Computed values

Formula	Space group	System	Theory	Remark	Result	measured
Pb5Ge3O8	I4mm	-	DFT-r2SCAN	-	hole mass (harmonic mean over directions) 1.536 m_e; median energy of the optical transitions 5.219 eV	-
Ag3Au5Al6	Amm2	-	DFT-r2SCAN	-	longest distance from Al to its first shell of neighbours 3.452 Å	-
C2H4N2S2	P21/c	-	rVV10	doubtful	hole mass (harmonic mean over directions) 1.615 m_e	-
Sc3Hf2TiIr6	Cmmm	-	DFT-HSE06	-	computed band gap 0.00 eV	-
Ge2Te3	P-31m	+0.5% uniaxial strain along [0001]	DFT (LDA)	-	density of states within about 0.2 eV of the Fermi level 0.415 states/eV per atom	-
Ni12AlP3	P4/mmm	-	HSEsol	-	computed band gap 0.00 eV	-
ordered In0.5Ga0.5Sb	P-4m2	-	DFT-r2SCAN	-	elastic Debye temperature 192.9 K	-
GeF2O3S2	P3121	-	r2SCAN+D3(BJ)	-	energy of formation -1.24 eV/atom	-
MgAg2ZrSe4	I-4	+3.6% biaxial strain in the (001) plane	DFT (LDA)	-	hole mass (harmonic mean over directions) 1.035 m_e	-
RuTiTaO6	P42nm	-	SOGGA	-	density of states within about 0.4 eV of the Fermi level 0.324 states/eV per atom; spin polarisation near the Fermi level -46.92 %; largest spin moment on one atom 0.734 μB	-
ScZn3AlO6	R3m	-0.75% equibiaxial strain in (11-20)	DFT-r2SCAN	-	energy relative to the unstrained cell 1.128 meV/atom; mean in-plane stress, positive in tension -2.018 GPa	-
CaSiS3	Pm-3m	-	DFT-PBEsol	-	computed band gap 0.00 eV	-
YRu2GaC	Cmcm	-	DFT-HSE06	-	energy of formation -0.50 eV/atom	-
FeCoSi	P3m1	-	DFT-r2SCAN	-	net moment 1.00 μB/atom	-
Ca5Au4Tl	P4/mmm	-	MS-B86bl	doubtful: it includes the strain energy of another functional's geometry	energy of formation -0.69 eV/atom	-
Y3IrZn2	P4/mmm	-	MS-B86bl	-	volume 21.9 Å³/atom	-
LiMgPtPb	F-43m	-	LAK	-	computed band gap 0.00 eV	-
HfMn3Ga8	P3m1	-	DFT-r2SCAN	doubtful: two programs disagree under PBEsol	lattice constant a 5.219 Å; longest distance from Mn to its first shell of neighbours 3.228 Å	-
Ta2WMoSe8	P-6m2	-	r2SCAN+D3(BJ)	-	density of states within about 0.4 eV of the Fermi level 0.348 states/eV per atom	-
FeCo4Ni8	C2/m	at 8 GPa	BEEF-vdW	-	net moment 1.08 μB/atom	-
stannite Cu2HgGeS4	I-42m	(100) in-plane biaxial strain of +2%, no out-of-plane cell relaxation	DFT-HSE06	-	computed band gap 1.07 eV	unstrained Cu2HgGeS4 (high-temperature orthorhombic, Pmn21): band gap 1.6 eV
Li2CaPbCl6	R3	+3% uniaxial strain along [0001]	DFT-HSE06	-	lattice constant a 6.789 Å; lattice constant c 18.88 Å; density 3.133 g/cm³; mean distance to the nearest neighbour 2.533 Å; shortest distance from Cl to its first shell of neighbours 2.423 Å; longest distance from Cl to its first shell of neighbours 2.949 Å	-
8H-SiC	-	sheared by +5.4% between the [11-20] and [1-100] axes	PET-OMAD-S+D3(BJ) (machine-learned potential)	-	energy relative to the unstrained cell 16.41 meV/atom; shear stress 9.627 GPa	-
HfMnRhFe	P4/nmm	-	SevenNet-l3i5 (machine-learned potential)	-	energy relative to the F-43m order 16.99 meV/atom	-
Ta5Cd2C3	R-3m	-	PET-OMAD-S (machine-learned potential)	-	volume 14.3 Å³/atom	-
Al3GaP4S12Se4	P1	+1% equibiaxial strain in (001)	DFT-r2SCAN	-	computed smallest direct gap 2.576 eV	-
FePtO3	R-3	-	DFT-r2SCAN	not the ground state	density 9.088 g/cm³; mean distance to the nearest neighbour 2.004 Å; lattice constant a 5.226 Å; lattice constant c 13.86 Å; mean distance from the Fe site to its 6 nearest neighbours 2.091 Å	-
Ag5Sn2	P-1	+0.8% equibiaxial strain in (010)	DFT-r2SCAN	-	density of states within about 0.2 eV of the Fermi level 0.305 states/eV per atom; energy relative to the unstrained cell 0.612 meV/atom; mean in-plane stress, positive in tension 0.677 GPa	-
ZnAc2O4	I4/mmm	+0.5% equibiaxial strain in (001)	DFT-HSE06	-	strain normal to the (001) plane -0.410 %	-
Gd2CN2O2	P-3m1	-	DFT-HSE06	-	computed band gap 4.94 eV	-
Sc2TaFe2	Cmmm	-	DFT-HSE06	-	energy of formation 0.22 eV/atom	-
BaCa2Cu2Al2	R-3m	-	MACE-MPA-0 (machine-learned potential)	doubtful: it relaxed to a cell whose proportions differ from the given one's by over 8%	bulk modulus 28 GPa	-